[r²SCAN+rVV10] perovskite BaTiO3 supercell of 8 formula units with 2 Ba replaced by Nd and another 1 Ba removed, lowest arrangement found, stress-free, space group P4mm (remark: not checked against measurements): maximum O displacement from the ideal position = 0.20 Å
[r²SCAN+rVV10] a (110) superlattice of perovskite SrTiO3 and SrZrO3, 2 and 2 cation planes in turn, stress-free, space group Pc (remark: not checked against measurements): maximum O displacement from the ideal position = 0.44 Å